DFT results

LaCoN3 in P4bm
functional: r²SCAN
density: 6.74 g/cm³
energy above competing phases: 497 meV/atom
cohesive energy: 4.75 eV/atom
states at Fermi level: 0.35 per eV per atom

cubic Si3As4 in P-43m, cubic
functional: AMSET without the carriers' screening of phonons (r2SCAN's bands fitted to HSE06's, with spin-orbit coupling)
mobility of holes at 600 K by AMSET: 112 cm²/(V s)
peak power factor with holes at 600 K by AMSET: 135.7 μW/(cm K²)
Seebeck coefficient with 10¹⁹ holes per cm³ at 600 K by AMSET: 515 μV/K
peak figure of merit with holes at 600 K for an assumed lattice: 2.88
mobility of holes at 600 K by AMSET along the second-best axis: 112 cm²/(V s)
rate at which polar phonons scatter holes in the pure crystal at 600 K: 14.3 per ps

monoclinic La7GeP5 in C2/m, monoclinic
functional: r2SCAN+rVV10
formation energy: -1.54 eV/atom

Cd3BeTe4 in P-43m, temperature: 300
functional: Boltzmann equation in PBEsol
mean lattice thermal conductivity at 300 K by the Boltzmann equation in PBEsol: 4.62 W/(m K)
lattice thermal conductivity in its worst direction at 300 K by the Boltzmann equation in PBEsol: 4.62 W/(m K)
ratio of the best direction's lattice thermal conductivity to the worst's at 300 K by the Boltzmann equation in PBEsol: 1.00
mean width of the phonons, as a share of their frequency, at 300 K by the Boltzmann equation in PBEsol: 1.24 %
share of the lattice thermal conductivity that is tunnelling between modes at 300 K by the Boltzmann equation in PBEsol: 2.19 %

rhombohedral KZn2(BO3)Br2 in R32, rhombohedral
functional: Boltzmann equation in r2SCAN
share of the lattice thermal conductivity that is tunnelling between modes at 300 K by the Boltzmann equation in r2SCAN: 15.00 %
ratio of the best direction's lattice thermal conductivity to the worst's at 300 K by the Boltzmann equation in r2SCAN: 1.91
lattice thermal conductivity in its worst direction at 300 K by the Boltzmann equation in r2SCAN: 0.68 W/(m K)
mean width of the phonons, as a share of their frequency, at 300 K by the Boltzmann equation in r2SCAN: 4.40 %
mean lattice thermal conductivity in r2SCAN at 300 K: 1.09 W/(m K)

Cs3SCl in Pnma
functional: DD-r2SCANH with spin-orbit coupling
excess of the least direct gap over the band gap by DD-r2SCANH: 0.00 eV

rock-salt lanthanum monoselenide in Fm-3m, cubic
functional: GGA-PBEsol
shear modulus: 34 GPa
Young's modulus: 90 GPa

monoclinic Ge2TeSe2 in Cc, monoclinic
functional: r2SCAN+rVV10
magnetic moment: 0.00 μB/atom

orthorhombic Sr5Nb2O10 in Cmc21, orthorhombic
functional: r2SCANh
remark: without LO-TO splitting
highest zone-center phonon: 820 cm-1

rhombohedral RbK2Ag3As2 in R-3m, rhombohedral, temperature: 600, bands: hse06, carriers: holes, doping: 19
functional: AMSET without the carriers' screening of phonons (r2SCAN's bands fitted to HSE06's, without spin-orbit coupling)
mobility of holes at 600 K by AMSET: 8 cm²/(V s)
mobility of holes at 600 K by AMSET along the second-best axis: 9 cm²/(V s)
share of polar phonons in the pure crystal's scattering of holes at 600 K: 95 %
rate at which polar phonons scatter holes in the pure crystal at 600 K: 242.6 per ps
mobility with 10¹⁹ holes per cm³ at 600 K by AMSET: 7 cm²/(V s)
conductivity with 10¹⁹ holes per cm³ at 600 K by AMSET: 11 S/cm

orthorhombic Sr2Ti3O8 in Cmm2, orthorhombic
functional: HSE
magnetic moment: 0.00 μB/atom

trigonal Y2ZrN3 in P-3m1, trigonal
functional: r²SCAN
width of the clear window above the lowest plasmon: 0.62 eV
width of the hyperbolic range of photon energy: 0.00 eV
chroma C*: 41
lightness L*: 37
redness a*: 36
yellowness b*: -21

orthorhombic LaHg2Te in Cmcm, orthorhombic
functional: r2SCAN+rVV10
magnetic moment: 0.00 μB/atom

rhombohedral Zr4CN3 in R-3m, rhombohedral
functional: r²SCAN
logarithmic mean energy of the phonons that couple in r2SCAN: 31.6 meV
London penetration depth without defects in r2SCAN: 37 nm
coherence length without defects in r2SCAN: 92 nm
spread of the superconducting gap over the Fermi surface in r2SCAN: 50 %
product of λ and the phonons' mean square energy in r2SCAN: 1116 meV²

Ni2Mn3O8 in C2/m
functional: r2SCAN+U+rVV10
shear modulus: 81 GPa
Young's modulus: 209 GPa

tetragonal ZrS (zirconium monosulfide) in P4/nmm, tetragonal
functional: r²SCAN
formation energy: -1.66 eV/atom

cubic Ca6SiO8 in Fm-3m, cubic
functional: r²SCAN
magnetic moment: 0.00 μB/atom

Na2GeO3 in P212121
functional: HSE
calculated least direct gap: 4.69 eV
density: 3.23 g/cm³
energy above competing phases: 67 meV/atom
experimental value: Na2GeO3 (orthorhombic, Cmc21): density 3.31 g/cm³

tetragonal Sm2Pd2In(211) in P4/mbm, tetragonal
functional: r²SCAN
work function: 3.42 eV

TiTaN in P3m1
functional: r²SCAN
ratio of the second-greatest to the greatest of the three principal plasma energies: 0.82
share of sunlight that a flat surface absorbs: 45 %
transmittance of daylight through a film 10 nm thick: 22 %
plasmonic quality −ε1/ε2 at 633 nm: 0.00
reflectance at 633 nm: 51 %
contrast of the reflectance between polarisations at 633 nm: 2 points

tetragonal Cs2CdSnTe4(110) in I-4, tetragonal
functional: r²SCAN
surface energy: 0.25 J/m2

tetragonal Ba2Fe2As4O11 in I4/mcm, tetragonal, gap: HSE06, wavelength: 589, thickness: 500
functional: r2SCAN+U
calculated Kane energy of the transition across the least direct gap: 0.00 eV

orthorhombic BaZn2O3 in Immm, orthorhombic
functional: Boltzmann equation in r2SCAN
share of the lattice thermal conductivity that is tunnelling between modes in r2SCAN at 300 K: 9.83 %
ratio of the best direction's lattice thermal conductivity to the worst's at 300 K by the Boltzmann equation in r2SCAN: 1.10
lattice thermal conductivity in its worst direction at 300 K by the Boltzmann equation in r2SCAN: 3.94 W/(m K)
mean width of the phonons, as a share of their frequency, in r2SCAN at 300 K: 4.8 %
mean lattice thermal conductivity at 300 K by the Boltzmann equation in r2SCAN: 4.09 W/(m K)

tetragonal Y5SnTe4 in I4/m, tetragonal
functional: r2SCAN+rVV10
bulk modulus: 65 GPa